trivalent Si center back-bonded to two Si atoms and one O atom near the Si(001)/HfSiO4 interface, 0.6 Å into the Si from interface 2, the lower (001) face of Si against HfSiO4, total charge 0, reaction: Si-H + H′2 → Si-H′ + HH′
functional: r²SCAN
remark: one path at one site in one model; the same calculation in HSE06 missed its lab check
EIS − [E(neutral passivated site) + E(H2, gas)]: 0.15 eV
relative energy of the transition structure (zero: neutral passivated defect alone + gaseous H2): 2.19 eV
energy of the final configuration relative to an isolated uncharged passivated centre and one H2 molecule in vacuum: 0.14 eV

As dangling-bond defect (two Ga back bonds) in the near-interface region of the Al2O3/GaAs(001) stack with As-terminated GaAs, 0.7 Å into the GaAs from interface 1, the upper As-terminated (001) face of GaAs against Al2O3, total charge 0, reaction: As-H + H′2 → As-H′ + HH′
functional: r2SCAN+rVV10
remark: one path at one site in one model; an end point may not be fully relaxed; not checked against measurements
EIS − [E(neutral passivated site) + E(H2, gas)]: 0.28 eV